We ran r²SCAN+rVV10 on C15H16N2O4S [P-1] and found that its occupation n_2p per N atom is 3.6, its occupied N 2p band center relative to the valence band maximum is -5.87 eV, its occupation n_3p per S atom is 4.4 and its occupied S 3p band center relative to the valence band maximum is -1.12 eV.
When K2LiZnF6 [Fm-3m] is calculated with DFT-r2SCAN, the mean net atomic charge of K from Bader analysis is 0.90 e, the mean net atomic charge of Li from Bader analysis is 0.92 e, the mean net atomic charge of Zn from Bader analysis is 1.69 e and the mean net atomic charge of F from Bader analysis is -0.73 e.